Relaxed structures from a DFT study of Ga at the coincidence interface of Cu(111) with Ti-terminated TiN(111)

They can include metastable forms and reference structures, such as a clean host or a free molecule. Learned potentials proposed many of the starting structures, and made any amorphous part.

A periodic cell (Cu83GaN27Ti36), relaxed in r2SCAN with the first 30 atoms held:
147
Lattice="7.5849 4.3791 0 -7.5849 4.3791 0 0 0 24.2582" pbc="T T T"
N 0.834 1.48 19.421
N -1.695 2.94 19.379
N 3.362 2.94 19.379
N -4.223 4.399 19.422
N 0.834 4.399 19.422
N 5.89 4.399 19.422
N -1.695 5.859 19.421
N 3.362 5.859 19.421
N 0.834 7.319 19.379
Ti -2.522 1.507 20.564
Ti 2.535 1.507 20.564
Ti -0.041 2.94 20.564
Ti 5.016 2.94 20.564
Ti -2.522 4.372 20.564
Ti 2.535 4.372 20.564
Ti 0.006 5.886 20.564
Ti 2.488 7.319 20.564
Ti 0.006 8.751 20.564
Cu -0.501 0.865 22.843
Cu -4.088 2.943 22.843
Cu -1.695 2.94 22.771
Cu 0.969 2.943 22.843
Cu 3.362 2.94 22.771
Cu -5.552 5.01 22.843
Cu -0.495 5.01 22.843
Cu 4.561 5.01 22.843
Cu -3.029 5.244 22.843
Cu 2.027 5.244 22.843
Cu -1.56 7.322 22.843
Cu 0.834 7.319 22.771
Cu -2.934 2.186 0.65
Cu -0.419 2.238 0.651
Cu 2.123 2.187 0.652
Cu -6.779 4.39 0.652
Cu -4.22 4.399 0.655
Cu -1.722 4.391 0.651
Cu 0.837 4.398 0.655
Cu 3.335 4.39 0.652
Cu 5.892 4.398 0.655
Cu -2.948 6.618 0.652
Cu -0.405 6.566 0.651
Cu 2.109 6.618 0.652
Cu -1.685 1.478 2.712
Cu 0.838 1.476 2.708
Cu -5.484 3.673 2.715
Cu -2.958 3.663 2.713
Cu -0.427 3.672 2.713
Cu 2.099 3.663 2.717
Cu 4.629 3.671 2.716
Cu -4.214 5.858 2.716
Cu -1.69 5.855 2.708
Cu 0.845 5.857 2.714
Cu 3.367 5.856 2.708
Cu -0.431 8.041 2.715
Cu -0.423 0.746 4.773
Cu -4.217 2.937 4.774
Cu -1.687 2.938 4.768
Cu 0.84 2.937 4.773
Cu 3.369 2.938 4.777
Cu -5.479 5.129 4.775
Cu -2.952 5.125 4.772
Cu -0.421 5.127 4.772
Cu 2.107 5.126 4.776
Cu 4.636 5.128 4.772
Cu -1.689 7.314 4.776
Cu 0.841 7.317 4.771
Cu -2.949 2.213 6.828
Cu -0.422 2.203 6.829
Cu 2.105 2.215 6.835
Cu -6.735 4.396 6.832
Cu -4.212 4.399 6.841
Cu -1.677 4.397 6.829
Cu 0.849 4.397 6.841
Cu 3.383 4.398 6.835
Cu 5.902 4.394 6.841
Cu -2.95 6.579 6.835
Cu -0.419 6.591 6.832
Cu 2.106 6.584 6.833
Cu -1.713 1.477 8.887
Cu 0.853 1.473 8.889
Cu -5.466 3.634 8.9
Cu -0.399 3.637 8.887
Cu 4.648 3.629 8.902
Cu -2.929 3.695 8.889
Cu 2.138 3.691 8.903
Cu -4.243 5.868 8.902
Cu -1.678 5.861 8.889
Cu 0.818 5.867 8.9
Cu 3.372 5.854 8.889
Cu -0.394 8.067 8.9
Cu -0.47 0.848 10.967
Cu -4.09 2.937 10.973
Ga -1.68 2.935 11.048
Cu 0.995 2.929 10.977
Cu -5.536 5.01 10.967
Cu -0.468 5.021 10.967
Cu 4.565 4.999 10.97
Cu 2.053 5.246 10.969
Cu -3.007 5.261 10.972
Cu -1.546 7.312 10.973
Cu 3.375 2.937 11.058
Cu 0.848 7.316 11.066
Ti -2.522 1.502 13.27
Ti 2.535 1.506 13.259
Ti -0.035 2.937 13.273
Ti 5.018 2.936 13.26
Ti -2.523 4.37 13.27
Ti 2.537 4.368 13.259
Ti 0.007 5.889 13.267
Ti 2.486 7.314 13.268
Ti 0.012 8.744 13.268
N -0.846 1.469 14.422
N -3.389 2.937 14.423
N 1.671 2.938 14.423
N -5.902 4.407 14.421
N -0.847 4.406 14.422
N 4.209 4.403 14.421
N 1.683 5.846 14.421
N -3.376 5.85 14.421
N -0.863 7.317 14.423
Ti 0.835 1.478 15.642
Ti 3.363 2.938 15.646
Ti -4.222 4.398 15.641
Ti 0.835 4.399 15.641
Ti 5.892 4.397 15.641
Ti -1.694 5.858 15.642
Ti 3.363 5.857 15.642
Ti -1.693 2.938 15.653
Ti 0.835 7.317 15.651
N -0.009 0.019 16.915
N -2.537 1.479 16.915
N 2.52 1.479 16.914
N -5.065 2.938 16.915
N -0.009 2.939 16.915
N 5.047 2.938 16.915
N -2.537 4.398 16.915
N 2.519 4.398 16.914
N -0.009 5.858 16.914
Ti -0.85 1.475 18.186
Ti -3.385 2.939 18.186
Ti 1.671 2.939 18.185
Ti -5.906 4.403 18.185
Ti -0.849 4.403 18.186
Ti 4.207 4.403 18.185
Ti -3.378 5.854 18.186
Ti 1.678 5.854 18.186
Ti -0.857 7.318 18.185

A periodic cell (Cu83GaN27Ti36), relaxed in r2SCAN with the first 30 atoms held:
147
Lattice="7.5849 4.3791 0 -7.5849 4.3791 0 0 0 24.2582" pbc="T T T"
N 0.834 1.48 19.421
N -1.695 2.94 19.379
N 3.362 2.94 19.379
N -4.223 4.399 19.422
N 0.834 4.399 19.422
N 5.89 4.399 19.422
N -1.695 5.859 19.421
N 3.362 5.859 19.421
N 0.834 7.319 19.379
Ti -2.522 1.507 20.564
Ti 2.535 1.507 20.564
Ti -0.041 2.94 20.564
Ti 5.016 2.94 20.564
Ti -2.522 4.372 20.564
Ti 2.535 4.372 20.564
Ti 0.006 5.886 20.564
Ti 2.488 7.319 20.564
Ti 0.006 8.751 20.564
Cu -0.501 0.865 22.843
Cu -4.088 2.943 22.843
Cu -1.695 2.94 22.771
Cu 0.969 2.943 22.843
Cu 3.362 2.94 22.771
Cu -5.552 5.01 22.843
Cu -0.495 5.01 22.843
Cu 4.561 5.01 22.843
Cu -3.029 5.244 22.843
Cu 2.027 5.244 22.843
Cu -1.56 7.322 22.843
Cu 0.834 7.319 22.771
Cu -2.902 2.185 0.649
Cu 2.156 2.185 0.647
Cu -0.374 6.564 0.65
Cu -0.386 2.236 0.651
Cu -6.747 4.387 0.654
Cu -4.189 4.397 0.656
Cu -1.69 4.387 0.654
Cu 0.868 4.397 0.655
Cu 3.367 4.388 0.654
Cu 5.925 4.397 0.655
Cu -2.914 6.615 0.651
Cu 2.142 6.615 0.651
Cu -1.624 1.475 2.714
Cu 0.9 1.473 2.706
Cu -5.424 3.667 2.716
Cu -2.899 3.659 2.717
Cu -0.367 3.669 2.713
Cu 2.16 3.659 2.713
Cu 4.691 3.669 2.714
Cu -4.153 5.855 2.713
Cu -1.63 5.852 2.709
Cu 0.904 5.854 2.713
Cu 3.428 5.853 2.709
Cu -0.369 8.038 2.717
Cu -0.332 0.742 4.771
Cu -4.128 2.931 4.778
Cu -1.597 2.935 4.77
Cu 0.93 2.932 4.769
Cu 3.46 2.934 4.77
Cu -5.389 5.122 4.772
Cu -2.864 5.121 4.776
Cu -0.333 5.123 4.774
Cu 2.195 5.12 4.771
Cu 4.724 5.123 4.775
Cu -1.6 7.31 4.775
Cu 0.93 7.311 4.776
Cu -2.827 2.21 6.829
Cu -0.301 2.197 6.827
Cu 2.228 2.209 6.826
Cu -6.617 4.389 6.834
Cu -4.097 4.389 6.844
Cu -1.563 4.392 6.837
Cu 0.963 4.39 6.837
Cu 3.497 4.391 6.836
Cu 6.023 4.391 6.836
Cu -2.832 6.576 6.833
Cu -0.304 6.587 6.836
Cu 2.225 6.569 6.832
Cu -1.563 1.48 8.891
Cu 1.009 1.464 8.881
Cu -5.324 3.611 8.895
Cu -0.274 3.627 8.885
Cu 4.797 3.625 8.889
Cu -2.788 3.684 8.912
Cu 2.274 3.692 8.902
Cu -4.085 5.856 8.894
Cu -1.527 5.856 8.895
Cu 0.963 5.864 8.898
Cu 3.539 5.858 8.885
Cu -0.26 8.066 8.91
Cu 4.787 5 10.949
Cu -0.28 0.868 10.957
Cu -3.908 2.928 11.007
Ga 1.147 2.936 10.996
Cu 3.543 2.94 11.042
Cu -5.307 4.957 10.951
Cu -0.285 5.006 10.956
Cu -2.8 5.257 10.956
Cu 2.272 5.301 10.951
Cu -1.411 7.31 11.007
Cu -1.533 2.934 11.069
Cu 0.972 7.319 11.059
Ti -2.54 1.51 13.259
Ti 2.509 1.518 13.258
Ti -0.051 2.936 13.306
Ti 5.016 2.935 13.268
Ti -2.538 4.364 13.26
Ti 2.511 4.355 13.255
Ti -0.011 5.896 13.267
Ti 2.488 7.315 13.26
Ti -0.009 8.738 13.267
N -0.863 1.461 14.423
N -3.401 2.938 14.427
N 1.653 2.938 14.444
N -5.914 4.407 14.415
N -0.862 4.414 14.422
N 4.195 4.405 14.412
N -3.39 5.849 14.413
N 1.671 5.847 14.415
N -0.873 7.317 14.435
Ti 0.824 1.474 15.648
Ti 3.352 2.938 15.647
Ti -4.233 4.4 15.637
Ti 0.824 4.403 15.646
Ti 5.881 4.401 15.642
Ti -1.705 5.855 15.643
Ti 3.352 5.856 15.637
Ti 0.828 7.318 15.647
Ti -1.704 2.939 15.651
N -0.016 0.017 16.916
N -2.544 1.479 16.914
N 2.514 1.479 16.914
N -5.071 2.938 16.913
N -0.016 2.939 16.917
N 5.04 2.939 16.915
N -2.545 4.398 16.915
N 2.513 4.398 16.914
N -0.015 5.859 16.916
Ti -0.853 1.475 18.188
Ti -3.388 2.939 18.183
Ti 1.669 2.939 18.185
Ti -5.909 4.402 18.186
Ti -0.853 4.403 18.187
Ti 4.204 4.403 18.185
Ti -3.382 5.854 18.186
Ti 1.676 5.854 18.186
Ti -0.86 7.318 18.184

A periodic cell (Cu83GaN27Ti36), relaxed in r2SCAN with the first 30 atoms held:
147
Lattice="7.5849 4.3791 0 -7.5849 4.3791 0 0 0 24.2582" pbc="T T T"
N 0.834 1.48 19.421
N -1.695 2.94 19.379
N 3.362 2.94 19.379
N -4.223 4.399 19.422
N 0.834 4.399 19.422
N 5.89 4.399 19.422
N -1.695 5.859 19.421
N 3.362 5.859 19.421
N 0.834 7.319 19.379
Ti -2.522 1.507 20.564
Ti 2.535 1.507 20.564
Ti -0.041 2.94 20.564
Ti 5.016 2.94 20.564
Ti -2.522 4.372 20.564
Ti 2.535 4.372 20.564
Ti 0.006 5.886 20.564
Ti 2.488 7.319 20.564
Ti 0.006 8.751 20.564
Cu -0.501 0.865 22.843
Cu -4.088 2.943 22.843
Cu -1.695 2.94 22.771
Cu 0.969 2.943 22.843
Cu 3.362 2.94 22.771
Cu -5.552 5.01 22.843
Cu -0.495 5.01 22.843
Cu 4.561 5.01 22.843
Cu -3.029 5.244 22.843
Cu 2.027 5.244 22.843
Cu -1.56 7.322 22.843
Cu 0.834 7.319 22.771
Cu -2.934 2.183 0.65
Cu -0.419 2.234 0.649
Cu -1.722 4.386 0.65
Cu -0.406 6.561 0.65
Cu 2.122 2.182 0.65
Cu -6.779 4.385 0.652
Cu -4.221 4.395 0.655
Cu 0.837 4.395 0.654
Cu 3.335 4.386 0.652
Cu 5.893 4.394 0.655
Cu -2.948 6.614 0.652
Cu 2.11 6.613 0.652
Cu -1.684 1.471 2.711
Cu 0.838 1.468 2.706
Cu -5.484 3.665 2.715
Cu -2.959 3.656 2.713
Cu -0.427 3.665 2.708
Cu 2.099 3.656 2.714
Cu 4.629 3.665 2.715
Cu -1.69 5.847 2.706
Cu 3.369 5.849 2.709
Cu -4.215 5.852 2.715
Cu 0.844 5.85 2.713
Cu -0.43 8.033 2.715
Cu -0.424 0.732 4.771
Cu -4.217 2.927 4.775
Cu -1.688 2.927 4.765
Cu 0.838 2.925 4.768
Cu 3.367 2.93 4.774
Cu -5.481 5.117 4.774
Cu -2.956 5.117 4.772
Cu -0.422 5.116 4.768
Cu 2.108 5.117 4.771
Cu 4.637 5.117 4.774
Cu -1.691 7.302 4.774
Cu 0.841 7.305 4.773
Cu -2.956 2.197 6.829
Cu -0.424 2.179 6.822
Cu 2.108 2.197 6.829
Cu -6.737 4.379 6.834
Cu -4.217 4.384 6.844
Cu -1.688 4.386 6.82
Cu 0.853 4.387 6.828
Cu 3.381 4.384 6.836
Cu 5.9 4.377 6.84
Cu -2.954 6.567 6.837
Cu -0.424 6.58 6.829
Cu 2.106 6.568 6.837
Cu 0.857 1.443 8.899
Cu -1.725 1.452 8.901
Cu -5.469 3.616 8.906
Ga -0.408 3.61 8.92
Cu 4.646 3.617 8.904
Cu -2.943 3.671 8.906
Cu 2.148 3.669 8.908
Cu -4.241 5.847 8.905
Cu -1.69 5.848 8.901
Cu 3.371 5.836 8.897
Cu 0.818 5.86 8.907
Cu -0.399 8.05 8.904
Cu -0.482 0.841 10.977
Cu -4.092 2.908 10.976
Cu 0.989 2.907 11.002
Cu -5.536 4.994 10.978
Cu -0.495 5.009 10.997
Cu 4.573 5.005 10.973
Cu -3.019 5.224 10.981
Cu 2.046 5.229 10.98
Cu -1.561 7.298 10.976
Cu -1.696 2.918 11.086
Cu 3.38 2.927 11.065
Cu 0.837 7.303 11.066
Ti -2.521 1.506 13.264
Ti 2.535 1.509 13.264
Ti -0.042 2.94 13.275
Ti 5.018 2.937 13.264
Ti -2.517 4.37 13.267
Ti 2.539 4.368 13.264
Ti 0.01 5.89 13.271
Ti 2.489 7.318 13.264
Ti 0.012 8.75 13.265
N -0.846 1.469 14.424
N -3.389 2.939 14.423
N 1.667 2.94 14.426
N -5.901 4.408 14.423
N -0.845 4.41 14.427
N 4.212 4.407 14.422
N -3.374 5.849 14.422
N 1.685 5.849 14.423
N -0.861 7.32 14.424
Ti 0.836 1.479 15.643
Ti 3.364 2.939 15.648
Ti -4.221 4.4 15.641
Ti 0.836 4.4 15.644
Ti 5.892 4.399 15.641
Ti -1.693 5.859 15.643
Ti 3.364 5.859 15.641
Ti 0.836 7.319 15.649
Ti -1.694 2.939 15.651
N -0.009 0.02 16.915
N -2.536 1.48 16.915
N 2.521 1.48 16.915
N -5.065 2.939 16.915
N -0.009 2.94 16.916
N 5.048 2.94 16.915
N -2.537 4.399 16.915
N 2.52 4.399 16.915
N -0.008 5.859 16.916
Ti -0.85 1.475 18.187
Ti -3.385 2.939 18.186
Ti 1.671 2.939 18.186
Ti -5.906 4.403 18.186
Ti -0.849 4.403 18.186
Ti 4.207 4.403 18.185
Ti -3.378 5.854 18.186
Ti 1.679 5.855 18.186
Ti -0.857 7.319 18.186

A periodic cell (Cu83GaN27Ti36), relaxed in r2SCAN with the first 30 atoms held:
147
Lattice="7.5849 4.3791 0 -7.5849 4.3791 0 0 0 24.2582" pbc="T T T"
N 0.834 1.48 19.421
N -1.695 2.94 19.379
N 3.362 2.94 19.379
N -4.223 4.399 19.422
N 0.834 4.399 19.422
N 5.89 4.399 19.422
N -1.695 5.859 19.421
N 3.362 5.859 19.421
N 0.834 7.319 19.379
Ti -2.522 1.507 20.564
Ti 2.535 1.507 20.564
Ti -0.041 2.94 20.564
Ti 5.016 2.94 20.564
Ti -2.522 4.372 20.564
Ti 2.535 4.372 20.564
Ti 0.006 5.886 20.564
Ti 2.488 7.319 20.564
Ti 0.006 8.751 20.564
Cu -0.501 0.865 22.843
Cu -4.088 2.943 22.843
Cu -1.695 2.94 22.771
Cu 0.969 2.943 22.843
Cu 3.362 2.94 22.771
Cu -5.552 5.01 22.843
Cu -0.495 5.01 22.843
Cu 4.561 5.01 22.843
Cu -3.029 5.244 22.843
Cu 2.027 5.244 22.843
Cu -1.56 7.322 22.843
Cu 0.834 7.319 22.771
Cu -0.42 2.239 0.649
Cu 2.123 2.187 0.649
Cu -6.779 4.389 0.65
Cu -2.935 2.187 0.651
Cu -4.221 4.398 0.654
Cu -1.723 4.39 0.651
Cu 0.836 4.398 0.654
Cu 3.336 4.39 0.652
Cu 5.893 4.399 0.654
Cu -2.947 6.618 0.651
Cu -0.406 6.565 0.65
Cu 2.108 6.617 0.651
Cu -1.685 1.48 2.712
Cu 0.839 1.476 2.701
Cu -5.485 3.671 2.712
Cu -2.96 3.664 2.714
Cu -0.428 3.672 2.713
Cu 2.1 3.663 2.712
Cu 4.631 3.673 2.714
Cu -4.212 5.858 2.712
Cu -1.689 5.855 2.707
Cu 0.844 5.856 2.714
Cu 3.367 5.855 2.708
Cu -0.429 8.041 2.713
Cu -0.423 0.747 4.766
Cu -4.22 2.935 4.774
Cu -1.692 2.941 4.769
Cu 0.839 2.936 4.766
Cu 3.372 2.94 4.769
Cu -5.479 5.127 4.766
Cu -2.952 5.128 4.774
Cu -0.424 5.126 4.774
Cu 2.106 5.124 4.773
Cu 4.635 5.129 4.773
Cu -1.687 7.314 4.774
Cu 0.84 7.313 4.769
Cu -2.953 2.214 6.834
Cu -0.431 2.207 6.818
Cu 2.114 2.217 6.817
Cu -6.735 4.388 6.818
Cu -4.21 4.394 6.835
Cu -1.68 4.397 6.837
Cu 0.844 4.4 6.836
Cu 3.38 4.397 6.834
Cu 5.897 4.395 6.835
Cu -2.95 6.582 6.837
Cu -0.423 6.59 6.836
Cu 2.105 6.579 6.834
Cu -1.729 1.487 8.905
Ga 0.848 1.475 8.909
Cu -5.459 3.619 8.906
Cu -0.417 3.645 8.907
Cu 4.649 3.635 8.902
Cu -2.926 3.69 8.902
Cu 2.141 3.703 8.905
Cu -4.228 5.865 8.907
Cu -1.681 5.855 8.899
Cu 0.815 5.863 8.902
Cu 3.376 5.855 8.893
Cu -0.403 8.057 8.907
Cu -0.497 0.863 10.996
Cu -4.079 2.926 10.974
Cu 0.987 2.948 10.999
Cu -5.528 4.994 10.995
Cu -0.476 5.023 10.973
Cu 4.571 5.014 10.97
Cu -2.998 5.232 10.974
Cu 2.056 5.244 10.971
Cu -1.563 7.309 10.977
Cu -1.684 2.948 11.074
Cu 3.384 2.932 11.073
Cu 0.837 7.308 11.074
Ti -2.518 1.506 13.261
Ti 2.536 1.509 13.27
Ti -0.042 2.934 13.271
Ti 5.019 2.936 13.267
Ti -2.519 4.368 13.267
Ti 2.536 4.366 13.261
Ti 0.008 5.884 13.266
Ti 2.489 7.317 13.262
Ti 0.012 8.745 13.27
N -0.846 1.466 14.426
N -3.39 2.937 14.422
N 1.666 2.938 14.427
N -5.9 4.407 14.425
N -0.846 4.406 14.424
N 4.211 4.406 14.42
N -3.373 5.848 14.424
N 1.683 5.847 14.421
N -0.861 7.315 14.425
Ti 0.835 1.478 15.645
Ti -1.694 2.938 15.649
Ti 3.363 2.939 15.649
Ti -4.221 4.397 15.642
Ti 0.835 4.398 15.642
Ti 5.891 4.398 15.641
Ti -1.693 5.857 15.643
Ti 3.363 5.857 15.64
Ti 0.836 7.317 15.649
N -0.009 0.018 16.915
N -2.537 1.479 16.914
N 2.521 1.479 16.915
N -5.065 2.938 16.915
N -0.009 2.938 16.916
N 5.048 2.938 16.915
N -2.537 4.398 16.915
N 2.519 4.398 16.915
N -0.008 5.858 16.915
Ti -0.85 1.475 18.187
Ti -3.385 2.939 18.186
Ti 1.671 2.939 18.186
Ti -5.906 4.403 18.186
Ti -0.85 4.403 18.186
Ti 4.207 4.403 18.185
Ti -3.379 5.854 18.186
Ti 1.679 5.854 18.186
Ti -0.857 7.318 18.186

A periodic cell (Cu84GaN27Ti36), relaxed in r2SCAN with the first 30 atoms held:
148
Lattice="7.5849 4.3791 0 -7.5849 4.3791 0 0 0 24.2582" pbc="T T T"
N 0.834 1.48 19.421
N -1.695 2.94 19.379
N 3.362 2.94 19.379
N -4.223 4.399 19.422
N 0.834 4.399 19.422
N 5.89 4.399 19.422
N -1.695 5.859 19.421
N 3.362 5.859 19.421
N 0.834 7.319 19.379
Ti -2.522 1.507 20.564
Ti 2.535 1.507 20.564
Ti -0.041 2.94 20.564
Ti 5.016 2.94 20.564
Ti -2.522 4.372 20.564
Ti 2.535 4.372 20.564
Ti 0.006 5.886 20.564
Ti 2.488 7.319 20.564
Ti 0.006 8.751 20.564
Cu -0.501 0.865 22.843
Cu -4.088 2.943 22.843
Cu -1.695 2.94 22.771
Cu 0.969 2.943 22.843
Cu 3.362 2.94 22.771
Cu -5.552 5.01 22.843
Cu -0.495 5.01 22.843
Cu 4.561 5.01 22.843
Cu -3.029 5.244 22.843
Cu 2.027 5.244 22.843
Cu -1.56 7.322 22.843
Cu 0.834 7.319 22.771
Cu -2.932 2.187 0.638
Cu -0.417 2.24 0.638
Cu 2.125 2.187 0.639
Cu -6.779 4.391 0.639
Cu -4.219 4.4 0.645
Cu -1.723 4.39 0.639
Cu 0.837 4.4 0.64
Cu 3.335 4.393 0.639
Cu 5.894 4.4 0.644
Cu -2.947 6.621 0.639
Cu -0.406 6.566 0.638
Cu 2.11 6.621 0.639
Cu -1.683 1.481 2.69
Cu 0.843 1.478 2.684
Cu -5.484 3.676 2.696
Cu -2.958 3.664 2.696
Cu -0.426 3.673 2.688
Cu 2.101 3.667 2.688
Cu 4.629 3.676 2.691
Cu -4.21 5.86 2.696
Cu -1.692 5.856 2.684
Cu 0.842 5.86 2.687
Cu 3.367 5.863 2.684
Cu -0.429 8.043 2.691
Cu -0.417 0.752 4.733
Cu -1.684 2.942 4.737
Cu 0.848 2.94 4.733
Cu 3.369 2.944 4.738
Cu -5.473 5.132 4.75
Cu -0.424 5.125 4.733
Cu 2.103 5.135 4.734
Cu 4.632 5.134 4.734
Cu -1.688 7.314 4.734
Cu 0.84 7.319 4.738
Cu -4.219 2.943 4.751
Cu -2.951 5.125 4.751
Cu -2.941 2.225 6.782
Cu -0.401 2.221 6.778
Cu 2.113 2.219 6.8
Cu -6.729 4.39 6.783
Cu -4.21 4.401 6.83
Cu -1.676 4.396 6.8
Cu 0.847 4.401 6.791
Cu 3.359 4.412 6.78
Cu 5.903 4.401 6.761
Cu -2.96 6.589 6.784
Cu -0.419 6.573 6.779
Cu 2.103 6.589 6.801
Cu 0.847 1.431 8.819
Cu -1.643 1.503 8.779
Cu 4.604 3.694 8.782
Cu -1.722 5.889 8.82
Cu 3.42 5.887 8.819
Cu -0.418 8.009 8.783
Cu -5.456 3.608 8.884
Cu -2.896 3.719 8.883
Cu -0.401 3.685 8.871
Cu 2.091 3.68 8.872
Cu 0.852 5.843 8.873
Cu -4.272 5.882 8.882
Cu -0.392 0.535 10.833
Cu 4.815 5.266 10.828
Cu -1.889 7.409 10.834
Cu -1.152 2.724 11.017
Cu 3.294 3.52 11.021
Cu 0.383 6.962 11.024
Cu 1.371 2.138 11.082
Ga 0.838 4.401 11.054
Cu -1.389 5.078 11.085
Cu 2.542 5.984 11.083
Cu -3.418 3.27 11.165
Cu -5.598 4.272 11.17
Cu -3.64 5.66 11.17
Ti -2.541 1.503 13.25
Ti 2.525 1.479 13.313
Ti -5.068 2.937 13.312
Ti -0.004 2.949 13.284
Ti 5.03 2.917 13.252
Ti -7.566 4.386 13.252
Ti -2.534 4.391 13.313
Ti 2.509 4.39 13.285
Ti 0.003 5.847 13.285
N -0.849 1.471 14.409
N 1.675 2.942 14.45
N -0.844 4.395 14.449
N 4.21 4.4 14.41
N 1.675 5.851 14.449
N -0.856 7.317 14.411
N -3.378 2.932 14.452
N -5.91 4.398 14.452
N -3.375 5.857 14.454
Ti 5.892 4.397 15.628
Ti 0.832 1.474 15.653
Ti -1.692 2.93 15.658
Ti 3.37 2.942 15.658
Ti -4.222 4.397 15.665
Ti 0.836 4.397 15.667
Ti -1.694 5.861 15.654
Ti 3.369 5.855 15.653
Ti 0.828 7.32 15.658
N -0.013 0.018 16.918
N -2.534 1.474 16.918
N 2.519 1.481 16.924
N -5.067 2.935 16.924
N -0.01 2.937 16.925
N 5.051 2.942 16.918
N -2.533 4.397 16.924
N 2.522 4.397 16.925
N -0.009 5.859 16.925
Ti -0.85 1.474 18.188
Ti -3.385 2.938 18.191
Ti 1.671 2.938 18.192
Ti -5.907 4.403 18.191
Ti -0.85 4.403 18.192
Ti 4.208 4.403 18.187
Ti -3.378 5.854 18.191
Ti 1.679 5.854 18.192
Ti -0.858 7.319 18.189

A periodic cell (Cu84GaN27Ti36), relaxed in r2SCAN with the first 30 atoms held:
148
Lattice="7.5849 4.3791 0 -7.5849 4.3791 0 0 0 24.2582" pbc="T T T"
N 0.834 1.48 19.421
N -1.695 2.94 19.379
N 3.362 2.94 19.379
N -4.223 4.399 19.422
N 0.834 4.399 19.422
N 5.89 4.399 19.422
N -1.695 5.859 19.421
N 3.362 5.859 19.421
N 0.834 7.319 19.379
Ti -2.522 1.507 20.564
Ti 2.535 1.507 20.564
Ti -0.041 2.94 20.564
Ti 5.016 2.94 20.564
Ti -2.522 4.372 20.564
Ti 2.535 4.372 20.564
Ti 0.006 5.886 20.564
Ti 2.488 7.319 20.564
Ti 0.006 8.751 20.564
Cu -0.501 0.865 22.843
Cu -4.088 2.943 22.843
Cu -1.695 2.94 22.771
Cu 0.969 2.943 22.843
Cu 3.362 2.94 22.771
Cu -5.552 5.01 22.843
Cu -0.495 5.01 22.843
Cu 4.561 5.01 22.843
Cu -3.029 5.244 22.843
Cu 2.027 5.244 22.843
Cu -1.56 7.322 22.843
Cu 0.834 7.319 22.771
Cu -2.936 2.188 0.638
Cu -0.421 2.242 0.638
Cu 2.121 2.188 0.639
Cu -6.782 4.392 0.639
Cu -4.223 4.401 0.643
Cu -1.725 4.393 0.639
Cu 0.834 4.401 0.642
Cu 3.331 4.392 0.639
Cu 5.891 4.401 0.643
Cu -2.949 6.621 0.639
Cu -0.408 6.567 0.639
Cu 2.107 6.621 0.638
Cu -1.69 1.483 2.69
Cu 0.833 1.481 2.684
Cu -5.49 3.676 2.691
Cu -2.963 3.667 2.69
Cu -0.433 3.677 2.691
Cu 2.094 3.667 2.691
Cu 4.624 3.677 2.69
Cu -4.218 5.861 2.691
Cu -1.695 5.86 2.686
Cu 0.839 5.862 2.69
Cu 3.362 5.861 2.684
Cu -0.435 8.046 2.692
Cu -0.432 0.755 4.739
Cu -4.225 2.942 4.741
Cu -1.699 2.948 4.737
Cu 0.835 2.944 4.738
Cu 3.366 2.947 4.736
Cu -5.487 5.132 4.737
Cu -2.959 5.134 4.74
Cu -0.43 5.134 4.74
Cu 2.099 5.133 4.74
Cu 4.627 5.135 4.74
Cu -1.695 7.322 4.741
Cu 0.832 7.319 4.737
Cu -2.954 2.222 6.794
Cu -0.441 2.221 6.775
Cu 2.109 2.226 6.775
Cu -6.747 4.393 6.775
Cu -4.211 4.405 6.793
Cu -1.696 4.415 6.792
Cu 0.831 4.415 6.794
Cu 3.366 4.402 6.793
Cu 5.887 4.399 6.795
Cu -2.949 6.595 6.792
Cu -0.434 6.59 6.793
Cu 2.094 6.596 6.793
Cu 0.835 1.486 8.748
Cu -1.703 1.429 8.839
Cu -5.427 3.696 8.837
Cu -0.449 3.674 8.826
Cu 2.054 3.717 8.838
Cu -4.213 5.887 8.825
Cu 3.365 5.867 8.812
Cu -0.416 8.04 8.829
Cu 4.602 3.628 8.872
Cu -2.9 3.68 8.874
Cu -1.692 5.866 8.887
Cu 0.806 5.914 8.875
Cu -0.227 0.635 10.838
Cu 0.631 2.834 10.831
Cu -5.478 5.369 10.829
Cu -1.167 4.592 11.045
Cu -3.052 6.037 11.044
Cu -0.854 6.948 11.045
Cu -1.828 2.393 11.059
Cu 2.957 3.33 11.055
Cu -3.789 3.794 11.117
Cu 5.153 4.323 11.12
Cu 1.144 5.084 11.121
Cu 1.379 7.484 11.054
Ga 3.366 5.857 11.192
Ti 2.549 1.484 13.246
Ti -0.027 2.955 13.246
Ti -0.013 8.746 13.248
Ti -2.542 1.48 13.318
Ti -5.064 2.926 13.317
Ti 5.047 2.928 13.287
Ti -2.527 4.397 13.288
Ti 2.529 4.399 13.317
Ti -0.013 5.862 13.288
N -0.839 1.472 14.415
N 1.668 2.928 14.415
N -5.909 4.408 14.414
N -0.847 4.396 14.44
N -3.38 5.853 14.439
N -0.852 7.317 14.44
N -3.377 2.937 14.456
N 4.207 4.394 14.456
N 1.676 5.856 14.456
Ti 0.836 1.477 15.632
Ti -1.686 2.937 15.659
Ti 3.36 2.932 15.659
Ti -4.222 4.403 15.652
Ti 0.831 4.393 15.653
Ti 5.898 4.394 15.653
Ti -1.693 5.856 15.655
Ti 3.364 5.857 15.679
Ti 0.833 7.322 15.66
N -0.007 0.022 16.92
N -2.533 1.479 16.926
N 2.517 1.478 16.919
N -5.067 2.94 16.926
N -0.007 2.935 16.92
N 5.047 2.938 16.922
N -2.537 4.397 16.922
N 2.518 4.394 16.926
N -0.007 5.858 16.922
Ti -0.848 1.474 18.189
Ti -3.385 2.94 18.193
Ti 1.67 2.938 18.188
Ti -5.906 4.404 18.188
Ti -0.849 4.403 18.189
Ti 4.208 4.402 18.193
Ti -3.378 5.854 18.19
Ti 1.678 5.853 18.193
Ti -0.857 7.318 18.19
